Simulation summary

parallel bilayer of PtS2 on H-MoTe2 in AbA CaB stacking, sites lettered from the bottom, anions in capitals, strained to a common lattice by rev-vdW-DF2 (remark: not checked against measurements) → ΔV (top vacuum − bottom vacuum) -277.4 mV, rigid-layer shear mode frequency 16.2 cm-1, rigid-layer LBM frequency 27.2 cm-1
pristine NiAl (110) facet, surface Ni atom (bonded to 6 Al and 4 Ni, and to I of the adsorbate; 0.2 Å below the adsorbate-free surface's top heavy atom; one of 6 alike) beside reacted SiI4 (split into Si (on Al and Ni) and 4 × I (on Al and Ni)), coverage 1.08 per nm² by r2SCAN ΔSCF on r2SCAN+rVV10 geometries (remark: its lab check passed, but had no case like this; other products may be lower) → Ni 2p3/2 binding energy (referenced to the Fermi level, calibrated to one measured line) 852.81 eV, binding energy offset of the nickel 2p3/2 photoemission peak from the substrate's own peak -0.06 eV, Ni 2p3/2 BE shift from the substrate line (initial-state part only) -0.15 eV, Ni 2p3/2 final-state shift vs. the substrate line 0.09 eV
the reaction MoI2* → MoI* + I* on Mo(110) precovered with 10.7 N per nm², 1.12 nm² cell by harmonic transition-state theory on rev-vdW-DF2 (remark: this method missed its lab check on clean surfaces' barriers; the surface itself rearranges; the layer has a lower arrangement that the search missed; the barrier may be too high, as the path starts above the reactants' lowest state; the layer rearranges into a higher form than its reference, and a lower one may exist) → log10(k1/s⁻¹), forward step, T = 200 °C -3.0, log10(k1/s⁻¹), forward step, T = 300 °C -0.3, log10(k1/s⁻¹), forward step, T = 400 °C 1.5
ruthenium metal (space group Fm-3m, no. 225), interstitial F at the intrinsic stacking fault on (111) by PBEsol on rescaled r2SCAN geometries (VASP) (remark: not checked against measurements) → E_seg at the most favorable fault site, negative for attraction to the fault 0.247 eV, minimum segregation energy among sites near the fault, negative if attractive -0.027 eV
gas-phase ligand-exchange intermediate (reactants ScCl3 + Al(CH3)3, products Sc(CH3)Cl2 + Al(CH3)2Cl), singlet, with both the old and the new bonds by PW6B95-D3(BJ)//ωB97X-D3(BJ) (remark: not checked against measurements) → enthalpy at 298 K with respect to the infinitely separated reactants -143.5 kJ mol⁻¹
gaseous IrO, name: iridium monoxide by ωB97M-V//ωB97X-D3(BJ) (remark: not checked against measurements; includes a large, rough spin-orbit shift) → VDE (anion) 1.90 eV
reaction Al(Me-amd)* → Al* + Me-amd* on Ni(111), Me-amd: N,N'-dimethylacetamidinate by RPBE//rev-vdW-DF2 (remark: DFT didn't follow the whole path) → activation energy (Ea) relative to the adsorbed reactant state 1.87 eV
HfO2 glass, one N2 molecule, at one cell's bottleneck, in a ring of 5 Hf and 5 O atoms, centred 1.69 Å from the nearest atom of the undisturbed glass, closest contact N to O 2.11 Å by PBE0-D3(BJ) on r2SCAN+rVV10 geometries (remark: not checked against measurements; a learned potential made the glass; bonds of the glass change; for the intact gas, which may also react with the glass; a lower path may be missing) → overall permeation barrier along the optimal minimum-energy path (MEP) through the glass, referenced to the isolated gas species 5.03 eV, diffusion barrier (highest point on the lowest-barrier path through the glass, relative to the lowest-energy site) 3.22 eV
Co(acac)3 adsorbed on Si-terminated CoSi2(111), acac: acetylacetonate by r2SCAN+rVV10//rev-vdW-DF2 (remark: the same calculation in rev-vdW-DF2 missed its lab check) → E_ads (negative if bound) -1.28 eV, formation energy taking Co(s), CH4(g), H2O(g) and H2(g) as the reference states 16.41 eV
Sr3Rh8B6 (space group Fmmm, no. 69), r2SCAN structure, axes a < b < c by LAK + Boltzmann transport with a constant mean free path (remark: the same calculation in r2SCAN missed its lab check) → ordinary RH (B ∥ a, B → 0, 295 K) 6.31 ×10⁻¹⁰ m³/C, weak-field ordinary Hall coefficient at 295 K with the magnetic field along the b axis 2.10 ×10⁻¹⁰ m³/C, 295 K low-field ordinary Hall coefficient (B along c, electrons negative, holes positive) 4.23 ×10⁻¹⁰ m³/C, direction-averaged initial slope dρ_H/dB of the ordinary Hall resistivity at 295 K (negative if electron-like) 4.21 ×10⁻¹⁰ m³/C
gas-phase reaction MoOF4 → MoF4 + O by PBE0-D3(BJ) (remark: not checked against measurements) → BDE at 298 K 552.5 kJ mol⁻¹, ΔS_rxn at 298 K and 1 bar 169 J/(mol K)
amorphous InGaZnO4 generated with a cooling rate of 3 K/ps, O atom (of a hydroxyl; neighbours Ga at 2.04 Å (which has 5 O), Zn at 2.16 Å (5 O), In at 2.18 Å (6 O); H at 1.001 Å; 1.0 Å from the defect) at interstitial H (charge +1; as a hydroxyl; nearest metals Zn at 2.3 Å, Ga at 2.4 Å, Zn at 2.4 Å, In at 2.6 Å and Zn at 2.7 Å) by r2SCAN meta-GGA (remark: not checked against measurements; a learned potential made the glass; without the cell's charged background, about 0.2 eV higher per unit of positive charge; with the core hole its sign may differ) → initial-state chemical shift of the O 1s binding energy from its mean in the defect-free film 0.40 eV, initial-state O 1s core-level binding energy shift relative to the same atom in the defect-free structure 0.96 eV
vacuum-separated Hf0.5Zr0.5O2 (001) slab containing 3 cation planes and constructed from the non-centrosymmetric orthorhombic structure (space group Pca2_1), polar axis c, Hf and Zr in alternate planes, with 2 H2O taken up on each face and 1 × (H⁺ taken off on the positive face and H⁺ added on the negative face) per 26 Å² cell by r2SCAN+rVV10 (remark: not checked against measurements; sensitive to the arrangement of H; the k-mesh can miss a band edge) → ionization energy (IE) of the surface toward which the polarization points 6.08 eV, ionization potential of the negatively polarized surface 5.61 eV, EA (positive polar face) 1.45 eV, electron affinity of the negative polar surface 0.98 eV, calculated band gap (counting any surface states) 4.63 eV
w-GaN:B with B at 25% of cation sites, stress-free, one quasi-random Ga36B12N48 cell by r2SCAN meta-GGA (remark: not checked against measurements) → basal-plane static dielectric constant at fixed strain 10.06, static dielectric constant along c at fixed strain 12.25
Si3Ge:Bi (P-4m2, [Bi] = 7.5×10²⁰ cm⁻³, 6.25% of Ge sites), ordered alloy, periodic array of neutral dopants, at the undoped r2SCAN lattice, no spin-orbit coupling by LAK on r2SCAN geometries (remark: not checked against measurements) → shift of the valence band maximum on doping, referenced to the host atomic cores -0.024 eV, Bloch spectral weight of the VB edge 99 %, VBM weight on Bi 2.8 %, host-core-aligned shift of the conduction band minimum (CBM) with doping -0.223 eV, CBM spectral weight 85 %, Bi contribution to the conduction band minimum 9.2 %
aluminum (space group Fm-3m, no. 225), step along [010] on the (100) surface, unreconstructed, one layer high, from the vicinal (401) surface with terraces 8.0 Å wide by RPBE on rescaled PBEsol geometries (remark: the same calculation in r2SCAN+rVV10 missed its lab check; not converged with the slab's thickness or the k-mesh) → ledge formation energy per edge repeat unit 182 meV, formation energy per unit length of step edge 44.9 meV/Å